DFT results

| Formula | System | Theory | Remark | Result |
|---|---|---|---|---|
| Ag-doped Σ13 (320)[001] symmetric tilt grain boundary in fcc Cu | 0.69 nm² per solute atom | PBEsol | the same calculation in r2SCAN missed its lab check | E_seg at the most favorable segregation site, relative to a substitutional site in bulk Cu (negative if bound) -0.65 eV |
| amorphous WO3 with 4.1 OH/nm² (model of the native oxide on W) | reaction AcOH → OAc* + H* (by O-H scission; AcOH = acetic acid), 1.46 nm² periodic slab, gas held at 10 Pa | transition-state theory on ωB97M-V//r2SCAN+rVV10 | r2SCAN+rVV10 missed its lab check on sticking probabilities; a higher saddle may lie on the way; an unconfirmed saddle; one patch of a glass that a learned potential made; the product can fall back, so it assumes a further step that takes 1 s; with estimated vibrations | log10 of the net rate per site in s⁻¹ at 150 °C, for this reaction in the absence of competing ones -4.0; log10 of the net rate per site in s⁻¹ at 250 °C, for this reaction in the absence of competing ones -5.6; log10 of the net rate per site in s⁻¹ at 350 °C, for this reaction in the absence of competing ones -6.7; log10 of the net rate per site in s⁻¹ at 450 °C, for this reaction in the absence of competing ones -7.5 |
| polar orthorhombic (Pca21) HfO2 with uncompensated vacancies on 3.12% of the O sites | (111) film at -2% biaxial strain, Hf32O62 cell, uniform polarization reversal through the tetragonal structure | r2SCAN+rVV10 | this method missed its lab check; real films switch at far lower fields | Ec (intrinsic, max. path slope, forward) 15.8 MV/cm; intrinsic coercive field from the maximum slope of the switching path, backward 16.1 MV/cm |
| amorphous HfO2 film surface with an areal OH density of 6.7/nm² | reaction O-[C3H9Si]* + HfCl4 → O-HfCl3* + [C3H9Si]Cl at a full inhibitor layer of (dimethylamino)trimethylsilane (bound by SiMe3(NMe2) + H* → SiC3H9* + C2H7N; 2.5 per nm²), less one molecule per cell,, 1.19 nm² periodic slab, gas held at 10 Pa | transition-state theory on r2SCAN+rVV10 | not checked against measurements; one patch of a glass that a learned potential made; with estimated vibrations | log10 of the first-order pre-exponential factor for reaction of the adsorbed species in s⁻¹ at 250 °C 13.1; log10 of the rate constant from the adsorbed state in s⁻¹ at 250 °C -9.3 |
| Ga2O3 in the amorphous state | O atom (bonded to 3 Ga at 1.86 to 1.89 Å) (the highest in coupling of 3 such), quenched structure 1, no defects | LAK on r2SCAN geometries | such values missed their lab check; a learned potential made the glass | ¹⁷O quadrupolar coupling constant C_Q 6.49 MHz |
| methylated amorphous SiO2 as a model for SiOCH, with 2.8 Si–CH3 nm⁻² and 1.4 OH nm⁻² | reaction O-H* + AlHMe2 → O-AlHMe* + CH4 (AlHMe2 = hydridodimethylaluminium), 1.45 nm² periodic slab model | HSE06-D3(BJ)//r2SCAN+rVV10 | r2SCAN+rVV10 missed its lab check on barriers; one patch of a glass that a learned potential made; the slab may have a lower form | activation barrier from the adsorbed state 0.54 eV; transition-state energy relative to the separated reactants -0.62 eV |
| solid Mo(C5H12N2S)(CO)5 (C5H12N2S has SMILES CN(C)C(=S)N(C)C) | molecular crystal, sp. gr. P21/c, Z(primitive) = 4 | rev-vdW-DF2 | this method missed its lab check on differences between like compounds; probably too high, as the crystal has no thermal expansion or disorder | entropy of sublimation at 298 K and 1 bar 258 J/(mol K) |
| missing N atom near the interface of an Al2O3 film on GaN(0001) | 1.5 Å inside GaN from interface 1, Al2O3/GaN on the (0001) Ga face | TASK | one site in one model; one charge is only metastable; the same calculation in HSE06 missed its lab check | Et − Ev (-1/-2), GaN 3.80 eV; Et − Ev (-1/-3), GaN 3.80 eV; Et − Ev (-2/-3), GaN 3.79 eV |